According to r²SCAN+rVV10, rock-salt MgO with 2 Be for Mg in 16 formula units (one quasi-random cell, (001) film at -1% biaxial strain, space group P1, pseudocubic axes a ≤ b) (remark: not checked against measurements; includes local shifts around the defects) has a polar displacement parallel to a averaged over magnesium sites of 0.023 Å, a site-averaged Mg polar displacement δb of 0.009 Å, a mean polar off-centring of magnesium along the c axis of 0.029 Å and a P_ion (formal charges) of 19.4 μC/cm².